formula & symmetry & system & theory & remark & result \\
\hline
ZnTl2SiP4 & I-42m & - & B3LYP+SOC & - & softest optical mode frequency at q = 0 (negative if unstable) 57.55 cm^-1 \\
GaAl2N3 & Immm, No. 71 & uniaxial strain ∥ [010]: -2.4% & r2SCAN & - & softest optical mode frequency at q = 0 (negative if unstable) 177.0 cm^-1; mean κ_lat (T = 300 K) 28.84 W/mK; average κL at 300 K (isotopically pure) 29.10 W/mK \\
Ca2SrCl6 & P-62m, No. 189 & same cell size and shape as Ca2SrBr6 & HSE06 & - & softest optical mode frequency at q = 0 (negative if unstable) -113.2 cm^-1 \\
Ti3Ni2Ag3 & P-62m & - & EAM (force field) & - & softest optical mode frequency at q = 0 (negative if unstable) 58.49 cm^-1 \\
Hf2Zr2CN3 & P3m1, No. 156 & - & PBEsol & - & softest optical mode frequency at q = 0 (negative if unstable) 93.01 cm^-1; 300 K lattice-scattering resistivity in the basal plane 29.03 uOhm cm; c-axis resistivity due to electron-phonon scattering at 300 K 11.30 uOhm cm; EPC constant λ 0.395; 300 K electron mean free path 8.129 nm \\
Nb4Rh4Sn3Sb & P-43m, No. 215 & ε_biax = +1% in the (111) plane & PET-OMat-S (machine-learned potential) & - & softest optical mode frequency at q = 0 (negative if unstable) 91.93 cm^-1 \\
PbSi4C & Imm2, No. 44 & - & HSE06 & - & softest optical mode frequency at q = 0 (negative if unstable) 64.28 cm^-1 \\
Ba2IrNiO6 & Fm-3m, No. 225 & ε_biax = +3% in the (001) plane & r2SCAN & - & softest optical mode frequency at q = 0 (negative if unstable) 105.5 cm^-1 \\
CdHgS2 & P-4m2 & at 4 GPa & HSE06 & - & softest optical mode frequency at q = 0 (negative if unstable) 21.55 cm^-1 \\
ScInSe2 & P63/mmc, No. 194 & ε_biax = +2% in the (0001) plane & PET-OMat-S (machine-learned potential) & - & softest optical mode frequency at q = 0 (negative if unstable) 35.14 cm^-1 \\
RbBrF6 & R-3m, No. 166 & - & WC & - & softest optical mode frequency at q = 0 (negative if unstable) -72.00 cm^-1 \\
SiSe2F5 & C2/m, No. 12 & - & HSE06+D3(BJ) & - & softest optical mode frequency at q = 0 (negative if unstable) 43.99 cm^-1 \\
Sr2NiZnN & P4/mmm, No. 123 & - & HSE06 & - & softest optical mode frequency at q = 0 (negative if unstable) 58.95 cm^-1 \\
WNi & Pmma, No. 51 & - & HSE06 & - & softest optical mode frequency at q = 0 (negative if unstable) 44.88 cm^-1 \\
Zr2BiSb & R3m & -2.25% uniaxial strain along [0001], other dimensions held & PBEsol & - & softest optical mode frequency at q = 0 (negative if unstable) 112.6 cm^-1 \\
FeCuN & P4/nmm, No. 129 & - & r2SCAN & doubtful & softest optical mode frequency at q = 0 (negative if unstable) 82.66 cm^-1 \\